DFT results

We ran LDA on CsIF6 in R-3m and found that its calculated lowest direct band-gap energy E_dir is 3.920 eV.
We ran HSE06 on AlBNP in C2/m and found that its calculated lowest direct band-gap energy E_dir is 2.322 eV and its directionally averaged hole effective mass (harmonic mean) is 0.684 mₑ.
We ran PBEsol on Pd6Co in C2/m and found that its lowest zone-center optical phonon frequency (negative if imaginary) is 106.8 1/cm.
We ran PBEsol on Ag2HgSnSe4 in Pmn21 (+2% uniaxial strain along [010]) and found that its ΔE vs. the undeformed cell is 1.262 meV per atom and its σ_uniaxial (tensile > 0) is 0.765 GPa.
When CdSnZn2Te4 in C2 is calculated with MN15, the calculated band gap is 1.93 eV.
We ran HSE06 on NaCN in Cc (at 0.5 GPa) (remark: doubtful) and found that its directionally averaged hole effective mass (harmonic mean) is 3.604 mₑ.
Experiment gives HgO (Pnma) a band gap of 2.15 eV (300 K). We ran optB88-vdW on orthorhombic mercuric oxide (remark: doubtful: it relaxed to a cell whose proportions differ from the given one's by over 8%) and found that its calculated band gap is 0.16 eV.
We ran rev-vdW-DF2 on Na2RuBr6 in R-3 and found that its net magnetic moment μ is 0.22 μB per atom.